First-principles data

monoclinic Ba₂ThCu₂S₅(010) surface (C2/m), thickness t = 8.1 Å | r²SCAN | surface energy γ 0.77 J m-2
Co2AgCu (I4/mmm), (100) surface, 8.9 Å film | vdW-DF | maximum site-projected spin moment 1.864 μ_B
trigonal Mg₃La₃Cu₃As₅P (P31m) | HSE06 | calculated energy gap 1.02 eV
Cs2PbF2Cl2 (I4/mmm), (100) surface, 12.2 Å film | PET-MAD-S 1.6 (machine-learned potential) | surface energy γ 0.23 J m-2
orthorhombic RbKPt₂O₄(010) surface (Amm2), thickness t = 4.7 Å | GGA-PBEsol (remark: doubtful) | work function Φ 3.17 eV
ZnMoO4, Li substituting for Zn in a sheet, 1 in 6 | r²SCAN | substitutional energy 0.93 eV
tetragonal LaZn₃Si(100) surface (I4mm), thickness t = 6.2 Å | HSE06 | density of states N(E) averaged over approximately EF ± 0.2 eV 0.366 states/eV per atom
rhombohedral InAlTe₃ (R3m), nanosheet, 2 monolayers | vdW-DF3-opt1 (remark: doubtful) | work function Φ 5.26 eV
tetragonal TaNb₂C₃(100) surface (P4/nmm), thickness t = 7.9 Å | r²SCAN | surface energy γ 3.35 J m-2
TeO3 (C2/m), sheet, 2 layers | optB88-vdW | electron affinity (EA) 6.69 eV
Fe6Co2N, (101) film, about 8 Å thick (on the ordered crystal's own axes), with Ni for the outermost Co | r²SCAN | calculated energy gap 0.00 eV
Si5Ge3C2 (Cm) | GGA-PBEsol | density of states N(E) averaged over approximately EF ± 0.4 eV 0.095 states/eV per atom